{"formula": "amorphous SiO2 with 4.1×10¹⁴ OH/cm²", "case": "reaction O-H* + TaCl5 → O-TaCl4* + HCl at a full inhibitor layer of (dimethylamino)trimethylsilane (bound by SiMe3(NMe2) + H* → SiC3H9* + C2H7N; 2.8 per nm²), 1.45 nm² cell", "xc": "r2SCAN+rVV10", "remark": "not checked against measurements; one patch of a glass that a learned potential made; the slab has a lower form", "apparent activation energy relative to the separated reactants [eV]": 1.58, "activation barrier from the adsorbed state [eV]": 2.11, "ΔE‡ shift of the TS level by the inhibitor (inhibited − uninhibited, best site on each) [eV]": 2.00, "ΔE, separated reactants → adsorbed products [eV]": 0.36, "reaction energy from the separated reactants to the separated products [eV]": 0.58}